First-principles data

Formula & Symmetry & System & Functional & Result \\
\hline
orthorhombic SiO$_{2}$ & Fddd & +3.6% uniaxial strain along [001] & DFT-PBEsol & longest O–X distance (X = first-shell neighbor) 1.630 Å; mean transverse strain ε$_{trans}$ -1.456 % \\
orthorhombic GeSiO$_{4}$ & C222$_{1}$ & - & DFT-PBEsol & longest O–X distance (X = first-shell neighbor) 1.742 Å \\
Ta2O5 & Pmm2 & -1% biaxial strain in the (001) plane & DFT-PBE & longest O–X distance (X = first-shell neighbor) 2.177 Å; strain component in the direction normal to (001) 0.671 % \\
Hf3GeO8 & Cmmm & at 9 GPa & DFT-r2SCAN & longest O–X distance (X = first-shell neighbor) 2.519 Å; relative volume change -3.145 % \\
orthorhombic WO$_{3}$ & Cmcm & +4.5% shear strain between [001] and [100] & DFT-PBE & longest O–X distance (X = first-shell neighbor) 1.911 Å \\
Pb2ZrTiO6 & Pmm2 & - & DFT-PBEsol & longest O–X distance (X = first-shell neighbor) 2.106 Å \\
α-Cd$_{3}$TeO$_{6}$ & - & -1.5% biaxial strain in the (010) plane & DFT-PBEsol & longest O–X distance (X = first-shell neighbor) 1.959 Å; strain component in the direction normal to (010) 1.435 % \\
monoclinic TaVO$_{5}$ & P2/m & at 10 GPa & DFT-PBEsol & longest O–X distance (X = first-shell neighbor) 2.037 Å; relative volume change -7.674 % \\